Sn2PtS6 in P-3m1, neutral platinum vacancy, 36-atom simulation cell by PBE+D3(BJ) → mean outward relaxation of the nearest neighbours around the defect -0.152 Å, largest host-atom relaxation distance 0.821 Å